gas-phase protolysis CoCp(CO)2 + HCOOH → Co(HCOO)(CO)2 + CpH by ωB97M-V//ωB97X-D3(BJ) (remark: this method missed its lab check on activation energies) → ΔH‡(298 K) relative to separated reactants on the singlet surface 146.9 kJ mol⁻¹
(110)-oriented TiO2/SnO2 superlattice in the rutile structure, Pm structure, 1/1 cation layers per period, no external stress by DD-PBE0 on r2SCAN+rVV10 geometries (remark: not checked against measurements) → computed band-gap energy 3.8 eV